[PET-OMat-S (machine-learned potential)] trigonal MgYCuP2 (P3m1, no. 156): heat of formation = -0.92 eV atom⁻¹
[hybrid DFT (HSE06)] tetragonal ZrInTe (I4/mmm, no. 139), (100) face, 8.0 Å slab: work function = 4.35 eV